Calculated properties

Compound & System & Method & Remark & Quadrupole coupling C_Q of ²H [MHz] & Field-gradient asymmetry η \\
\hline
amorphous InGaZnO4 of low density (5.53 g/cm³) & H atom (of a hydroxyl; nearest O at 0.970 and 2.29 Å; its O has Zn at 2.09 Å (which has 4 O), In at 2.11 Å (5 O), In at 2.27 Å (5 O)) at an O vacancy holding two H (charge +2; as one H on metal and a hydroxyl; the missing O was bonded to 1 In, 1 Ga and 1 Zn; nearest metals Zn at 1.9 Å, In at 2.1 Å, Ga at 2.7 Å, Zn at 3.4 Å and Zn at 3.4 Å) & HSE06 on r2SCAN geometries & such values missed their lab check, which had only other elements; a learned potential made the glass & 0.288 & 0.04 \\